Calculated properties

hybrid DFT (HSE06) gives PbO2 in I4/m a computed lowest direct bandgap of 1.503 eV. hybrid DFT (HSE06) predicts that trirutile-type lithium hexafluorotitanate (6 GPa) has a computed lowest direct bandgap of 6.793 eV. GW (G0W0 from PBE) predicts that NaBaTiBiO6 in F-43m (biaxial ε∥ = -1%, (001) plane) has a computed lowest direct bandgap of 2.617 eV. DFT (PBEsol) gives Na2NiO2 in Immm (biaxial ε∥ = -1%, (100) plane) a computed lowest direct bandgap of 1.062 eV. MS2 predicts that BaAg2SnSe3Te in P1 (biaxial ε∥ = -1%, (001) plane) has a computed lowest direct bandgap of 0.390 eV. HSEsol gives HfZrPdS6 in P1 (biaxial ε∥ = -2%, (010) plane) a computed lowest direct bandgap of 1.381 eV. DFT (PBEsol) predicts that lithium scandate in R-3m has a computed lowest direct bandgap of 3.811 eV. DFT (PBEsol) gives Cs4K2SbP in P-6m2 a computed lowest direct bandgap of 0.400 eV. DFT (r2SCAN) gives PbCa3O4 in Pm-3m a computed lowest direct bandgap of 1.352 eV. hybrid DFT (HSE06) gives Cs4CdSc2Cl12 in R-3m (shear strain of +2.25% between the [11-20] and [1-100] directions) a computed lowest direct bandgap of 5.004 eV, an E_strain of 0.561 meV/atom and a τ of 0.247 GPa. LC-ωPBE predicts that ordered Cd0.5Mg0.5Se0.5Te0.5 in Pmn2_1 has a computed lowest direct bandgap of 6.656 eV. LDA+SOC gives Al2Te3 in I41md (+3.6% uniaxial strain along [110]) a computed lowest direct bandgap of 1.469 eV. Experiment gives unstrained Al2Te3 (hexagonal, P63mc) a band gap of 2.2 eV. r2SCANh gives LiCa2AgCl6 in R3 (biaxial ε∥ = -1%, (0001) plane) a computed lowest direct bandgap of 5.138 eV. HSE06+D3(BJ) predicts that SbNO2Cl6 in Cmmm has a computed lowest direct bandgap of 1.920 eV. hybrid DFT (HSE06) gives ordered SrS0.25Se0.75 in Cmmm (fixed Ba4SSe3 cell) a computed lowest direct bandgap of 3.239 eV. MGGAC predicts that tetragonal calcium titanate perovskite (uniaxially strained by +2.4% along [100]) has a computed lowest direct bandgap of 2.942 eV. In the lab, unstrained CaTiO3 (orthorhombic perovskite, Pnma) shows a smallest direct gap of 3.5 eV (Gamma-Gamma, approximate). r2SCAN+D3(BJ) predicts that GeSbTe3 in R-3 has a computed lowest direct bandgap of 0.376 eV. HSE06+D3 predicts that rhombohedral S in R-3 (at 0.5 GPa) has a computed lowest direct bandgap of 3.395 eV. DFT (PBEsol) predicts that Hg4As3P5 in P1 has a computed lowest direct bandgap of 0.891 eV. hybrid DFT (HSE06) predicts that Fr2PtH4 in I4/mmm has a computed lowest direct bandgap of 3.442 eV, a harmonic mean of the directional hole effective masses of 5.229 m_e, a shear modulus (VRH average) of 4.77 GPa, an E_Hill of 12.68 GPa, an elastic constant C11 of 15.52 GPa and an elastic constant C12 of 9.91 GPa. DD-r2SCANH gives BaAs2O4 in R-3m a computed lowest direct bandgap of 4.389 eV. vdW-DF gives BaGeAs2O8 in C2/m (+1.6% biaxial strain in the (001) plane, other dimensions held) a computed lowest direct bandgap of 2.946 eV. hybrid DFT (HSE06) gives CdZnSeTe in Cc a computed lowest direct bandgap of 1.808 eV. M05 predicts that PbB2O3F2 in P31m has a computed lowest direct bandgap of 7.921 eV. hybrid DFT (HSE06) predicts that In2Ga5P6Sb in R3m has a computed lowest direct bandgap of 0.758 eV. hybrid DFT (HSE06) gives CsHBr2 in I4/mcm a computed lowest direct bandgap of 5.657 eV, a shear modulus (VRH average) of 4.41 GPa, an E_Hill of 11.41 GPa, an elastic constant C11 of 15.08 GPa, an elastic constant C12 of 8.61 GPa and an elastic constant C13 of 5.73 GPa. HSE06+D3 gives C6Al2Cl10N2S4 in P-1 (6 GPa) a computed lowest direct bandgap of 1.652 eV. HSE06+D3 gives CBrN in I4mm (at 4 GPa) a computed lowest direct bandgap of 5.369 eV. LDA+SOC gives carbon tetrabromide in I-42m a computed lowest direct bandgap of 2.757 eV. hybrid DFT (HSE06) predicts that SrGeTe2 in P4/mmm has a computed lowest direct bandgap of 1.284 eV. DD-RSH-CAM+SOC gives SnPt2S3Se3 in P3m1 a computed lowest direct bandgap of 1.531 eV. optB88-vdW predicts that indium selenoiodide in P3m1 has a computed lowest direct bandgap of 1.243 eV.